Simulation summary

Crystal  Case  Method  Shortest H–W distance between the molecule and the surface (H in the molecule, W in the surface) [Å]  Height of the precursor Mo atom above the topmost heavy atom of the undisturbed layer [Å]  q_Bader of the adsorbed molecule [e]
clean (110) facet of W  bis(tert-butylimido)bis(dimethylamido)molybdenum adsorbed on a full inhibitor layer of butanethiol (bound by BuSH → C4H9* + S* + ½ H2; 2.7 per nm²), less one molecule per cell,, supercell area of 1.48 nm²  r²SCAN+rVV10  2.50  0.5  -0.06